## CuAu-I-type GaSb0.5As0.5, +2.25% biaxial strain in the (100) plane, other dimensions held
r2SCAN results
strain energy: 11.57 meV per atom
mean in-plane stress σ∥ (positive = tensile): 2.994 GPa

## MoReS2Te2 (#44), +3% biaxial strain in the (001) plane
PET-OMAD-S (machine-learned potential) results
strain energy: 9.364 meV per atom
mean in-plane stress σ∥ (positive = tensile): 2.109 GPa

## Sc4Ir7Co (#12), +0.8% uniaxial strain along [001]
PBE results
remark: doubtful: it includes the strain energy of another functional's geometry
strain energy: -1.417 meV per atom

## In3Al3AsSb5 (#25), +1% biaxial strain in the (001) plane
PBEsol results
strain energy: 1.343 meV per atom
mean in-plane stress σ∥ (positive = tensile): 0.692 GPa

## ilmenite-type MnSnO3, -1.5% biaxial strain in the (0001) plane
MACE-MPA-0 (machine-learned potential) results
strain energy: 5.536 meV per atom
mean in-plane stress σ∥ (positive = tensile): -4.714 GPa

## α-Si3N4, -2.4% uniaxial strain along [11-20], other dimensions held
PBE results
remark: doubtful
strain energy: 8.022 meV per atom

## GaAl2P3 (#8), +4.5% uniaxial strain along [001]
CHGNet 0.3.0 (machine-learned potential) results
strain energy: 6.396 meV per atom
uniaxial normal stress (compression negative): 2.330 GPa

## quartz (SiO2) (#154), +2.4% uniaxial strain along [0001], other dimensions held
PBEsol results
strain energy: 1.644 meV per atom
uniaxial normal stress (compression negative): 2.035 GPa

## ZnSnO3 (#155), +2.4% biaxial strain in the (0001) plane, other dimensions held
PET-OMAD-S (machine-learned potential) results
strain energy: 15.98 meV per atom
mean in-plane stress σ∥ (positive = tensile): 8.872 GPa

## TaVN2 (#174), +1.5% uniaxial strain along [1-100], other dimensions held
r2SCAN results
strain energy: 3.575 meV per atom
uniaxial normal stress (compression negative): 7.511 GPa

## ordered In0.75Ga0.25P (#160), +3% uniaxial strain along [0001], other dimensions held
MACE-MPA-0 (machine-learned potential) results
strain energy: 8.568 meV per atom
uniaxial normal stress (compression negative): 3.534 GPa

## CdHgSTe (#156), -0.5% biaxial strain in the (0001) plane
SevenNet-l3i5 (machine-learned potential) results
strain energy: 0.310 meV per atom
mean in-plane stress σ∥ (positive = tensile): -0.316 GPa

## GaAlO3 (Pmn21), -0.5% biaxial strain in the (001) plane
PBEsol results
strain energy: 0.574 meV per atom
mean in-plane stress σ∥ (positive = tensile): -0.677 GPa

## Ni3Al2 (P4/mmm), +0.75% biaxial strain in the (001) plane
PET-OMat-S (machine-learned potential) results
strain energy: 0.425 meV per atom
mean in-plane stress σ∥ (positive = tensile): 0.834 GPa

## NaLiTa2O6 (#155), +4.5% uniaxial strain along [1-100], other dimensions held
PBE results
strain energy: 16.54 meV per atom
uniaxial normal stress (compression negative): 9.157 GPa

## CdSb (#61), -3% biaxial strain in the (010) plane
r2SCAN+rVV10 results
remark: doubtful
strain energy: 13.44 meV per atom

## Fe9PtSn2 (#65), +3.6% uniaxial strain along [100], other dimensions held
PBEsol results
remark: doubtful
strain energy: 12.97 meV per atom

## C40 VSi2, -3% biaxial strain in the (10-10) plane
PET-OMat-S (machine-learned potential) results
strain energy: 33.73 meV per atom
mean in-plane stress σ∥ (positive = tensile): -14.72 GPa

## anatase-type SnO2 (#141), +1% uniaxial strain along [001]
LDA results
strain energy: 0.471 meV per atom
uniaxial normal stress (compression negative): 1.336 GPa

## MnCoPdNi (#25), -3% biaxial strain in the (001) plane, other dimensions held
MACE-MPA-0 (machine-learned potential) results
strain energy: 31.04 meV per atom
mean in-plane stress σ∥ (positive = tensile): -13.54 GPa

## GaAl2PAs2 (#156), +2.25% biaxial strain in the (0001) plane, other dimensions held
rSCAN results
strain energy: 13.10 meV per atom
mean in-plane stress σ∥ (positive = tensile): 4.073 GPa

## cubic perovskite SrTiO3, +1.5% uniaxial strain along [111]
SevenNet-l3i5 (machine-learned potential) results
strain energy: 2.084 meV per atom
uniaxial normal stress (compression negative): 3.623 GPa

## GeSiN2O (Cm), +1% uniaxial strain along [010]
MACE-MPA-0 (machine-learned potential) results
strain energy: 0.883 meV per atom
uniaxial normal stress (compression negative): 2.174 GPa

## layered perovskite LiLaTiO4, -2.25% biaxial strain in the (001) plane
PBE results
strain energy: 5.982 meV per atom
mean in-plane stress σ∥ (positive = tensile): -3.454 GPa

## ZrSe3 (P21/m), +1.5% uniaxial strain along [100], other dimensions held
rev-vdW-DF2 results
strain energy: 1.324 meV per atom
uniaxial normal stress (compression negative): 1.325 GPa

## TaNbP2 (Imm2), +0.8% biaxial strain in the (001) plane
PBEsol results
strain energy: 2.216 meV per atom
mean in-plane stress σ∥ (positive = tensile): 2.917 GPa

## hcp Co (#194), +1% biaxial strain in the (0001) plane
MACE-MPA-0 (machine-learned potential) results
strain energy: 2.666 meV per atom
mean in-plane stress σ∥ (positive = tensile): 3.812 GPa

## Cs2Pb2Cl3IBr2 (Pmm2), +2% biaxial strain in the (001) plane
PET-MAD-S 1.6 (machine-learned potential) results
strain energy: 4.327 meV per atom
mean in-plane stress σ∥ (positive = tensile): 0.836 GPa

## In4AlP2Sb3 (#44), +1% biaxial strain in the (001) plane
LDA results
strain energy: 1.327 meV per atom
mean in-plane stress σ∥ (positive = tensile): 0.727 GPa

## Ga5P3As2 (R3m), -0.5% uniaxial strain along [0001]
GFN1-xTB (tight binding) results
strain energy: 0.205 meV per atom
uniaxial normal stress (compression negative): -0.567 GPa

## ordered Mg0.75Zn0.25O (#166), +0.5% uniaxial strain along [0001]
PBE+D3(BJ) results
strain energy: 0.189 meV per atom
uniaxial normal stress (compression negative): 1.524 GPa

## InGa3P3As (Cm), -3% biaxial strain in the (001) plane
PET-OMat-S (machine-learned potential) results
strain energy: 16.67 meV per atom
mean in-plane stress σ∥ (positive = tensile): -4.038 GPa